| Crystal | System | Method | Remark | Result |
|---|---|---|---|---|
| Si$_{0.5}$Ge$_{0.5}$(100)-(2×1), with one H on each dimer atom | etch step (*Si)2(*SiH)GeH + H2O(g) → (*Si)(*SiH)GeH(OH) + *SiH (H2O breaking the Ge-Si back bond), initial Ge site coordination: 1 H at 1.54 Å + 3 Si at 2.40/2.41/2.44 Å, A$_{cell}$ = 1.22 nm² | ωB97M-V//r2SCAN+rVV10 | not checked against measurements; one random arrangement of the alloy | pre-reaction adsorption energy, negative for a bound state -0.26 eV; reaction energy referenced to the separated reactants 0.64 eV |
| Si(100)-(2×1) slab fully Br-capped at the dimers, one Br per dimer atom | etch step (*Si)2(*SiBr)SiBr + H(g) → Si-H-Si, with the radical bridging the two atoms whose bond has parted (H• breaking the Si-Si back bond), 1.18 nm² surface cell | r2SCAN+rVV10 | not checked against measurements | pre-reaction adsorption energy, negative for a bound state -0.09 eV; reaction energy referenced to the separated reactants -0.84 eV |
| α-cristobalite SiO$_{2}$(101) with a surface F concentration of 4.9 × 10¹⁴ atoms/cm² | etch step (*O)3SiF + HF(g) → (*O)2SiF2 + *OH (HF breaking the Si-O back bond), 1.63 nm² surface cell | RPBE//r2SCAN+rVV10 | not checked against measurements | pre-reaction adsorption energy (negative = favorable) 0.09 eV; ΔE$_{rxn}$ from isolated reactants to product 0.66 eV; E(product) − E(separated reactants) at the best site found -0.03 eV |
| chlorine-covered germanium (110) surface | reaction GeH4(g) + Cl* → GeH3* + HCl(g) (exchange with a surface group; the two bonds swap partners) at a surface Ge atom, 1.36 nm² surface cell | ωB97M-V//r2SCAN+rVV10 | not checked against measurements; includes the strain of a crowded layer | adsorption energy prior to reaction, negative for binding -0.21 eV; net reaction energy including product desorption, from separated reactants to separated products -0.11 eV |
| otherwise hydrogen-covered (0001) face of 4H-SiC with bilayer steps | reaction PH3(g) → PH2* + H* (dissociative adsorption) at two neighbouring atoms of a step's edge (bare C and bare C), 2.62 nm² surface cell | RPBE//r2SCAN+rVV10 | not checked against measurements | adsorption energy prior to reaction, negative for binding -0.79 eV; energy of reaction, from isolated reactants to product -2.77 eV |
| pristine AlN(10-10) | etch step Br2(g) → Br (on 1 Al and 1 N) + Br (on 1 Al) (Br2 breaking its Br-Br bond), 0.93 nm² surface cell | rev-vdW-DF2//r2SCAN+rVV10 | not checked against measurements | pre-reaction adsorption energy (negative = favorable) -1.58 eV; ΔE$_{rxn}$ from isolated reactants to product -2.49 eV |